Simulation summary

We ran transition-state theory on r²SCAN+rVV10 (no better than guessing on published processes) on the initial uptake of HfCl4 with no inhibitor on bare Cu(111) versus α-cristobalite SiO2(101) with 4.9 NH2 per nm² (precursor pressure of 10 Pa) (remark: this method missed its lab check on sticking probabilities; first steps on ideal surfaces, not a film's selectivity; the limits are for a further step that takes 1 s or no time; the slab has a lower form; this approach missed its lab check on selectivity; uptake on aminated cristobalite may be too high) and found that its lower limit of log10 of the uptake rate on Cu(111) over that on aminated cristobalite (150 °C) is -3.0, its lower limit of log10 of the uptake rate on Cu(111) over that on aminated cristobalite (250 °C) is -4.8, its lower limit of log10 of the uptake rate on Cu(111) over that on aminated cristobalite (350 °C) is -5.7, its upper limit of log10 of the uptake rate on Cu(111) over that on aminated cristobalite (150 °C) is 0.0, its upper limit of log10 of the uptake rate on Cu(111) over that on aminated cristobalite (250 °C) is 0.7 and its upper limit of log10 of the uptake rate on Cu(111) over that on aminated cristobalite (350 °C) is 1.5.